DFT results

Li2Mn3O5 in C2/m; DFT-r2SCAN; magnetic moment: 0.00 μB/atom
Li3Cr4F12 in R-3; r2SCAN+U; magnetic moment: 0.79 μB/atom
Zr7H8 in R-3m; DFT-r2SCAN; magnetic moment: 0.00 μB/atom
La2Pt4Bi in P4/mmm; DFT-PBE; magnetic moment: 0.00 μB/atom
MnPt2B in C2/m; DFT-PBE; magnetic moment: 0.00 μB/atom
K2Mn3S4 in Ibam; DFT-r2SCAN; magnetic moment: 0.00 μB/atom
HfWC2 in P63/mmc; DFT-r2SCAN; magnetic moment: 0.00 μB/atom
D03 YMg3; DFT-PBE; magnetic moment: 0.00 μB/atom
CsNaS3 in Cmc21; r2SCAN+rVV10; magnetic moment: 0.00 μB/atom
SrGa4 in I4/mmm; r2SCAN+rVV10; magnetic moment: 0.00 μB/atom
LuCu6O8Cl in Fm-3m; DFT-r2SCAN; magnetic moment: 0.12 μB/atom
Mn2NiPd in I4/mmm; DFT-PBE; magnetic moment: 0.00 μB/atom
LaLuSc2O6 in Pmn21; DFT-r2SCAN; magnetic moment: 0.00 μB/atom
Mn3V2WO9 in P63cm; DFT-r2SCAN (remark: the magnetic order is undecided); magnetic moment: 0.00 μB/atom
Mn3O4(OH)4 in R3m; r2SCAN+U (remark: the magnetic order is undecided); magnetic moment: 0.60 μB/atom
Cu2CoS2 in I-4m2; r2SCAN+rVV10; magnetic moment: 0.00 μB/atom
silicon diiodide (SiI2) in P-1; r2SCAN+rVV10; magnetic moment: 0.00 μB/atom
RbScO2 in R-3m; r2SCAN+rVV10; magnetic moment: 0.00 μB/atom
NaI·H2O in Pmma; r2SCAN+rVV10; magnetic moment: 0.00 μB/atom
Li2CaEu2F8 in I4/mmm; DFT-r2SCAN (remark: the magnetic order is undecided); magnetic moment: 1.08 μB/atom
germanium tetrachloride (GeCl4) in P21/c; HSEsol; magnetic moment: 0.00 μB/atom
Li3Mn2In3O8 in P3m1; r2SCAN+U; magnetic moment: 0.00 μB/atom
cesium metavanadate (CsVO3) in Pbcm; DFT-PBE; magnetic moment: 0.00 μB/atom
CsCl-type LiMg; DFT-r2SCAN; magnetic moment: 0.00 μB/atom
NaNi2TeO6 in P1; r2SCAN+rVV10; magnetic moment: 0.00 μB/atom
CsCr2As2 in I4/mmm; DFT-r2SCAN (remark: the magnetic order is undecided); magnetic moment: 1.40 μB/atom
La2Co in P-3m1; DFT-r2SCAN; magnetic moment: 0.65 μB/atom
Cd4I7Cl in P3m1; r2SCAN+rVV10; magnetic moment: 0.00 μB/atom
CuHgPS4 in Pna21; r2SCAN+rVV10; magnetic moment: 0.00 μB/atom
Cs2SrCaBr6 in C2/m; optB86b-vdW; magnetic moment: 0.00 μB/atom
NaCuSe in P63/mmc; DFT-r2SCAN; magnetic moment: 0.00 μB/atom
spinel zinc manganite; DFT-HSE06; magnetic moment: 0.00 μB/atom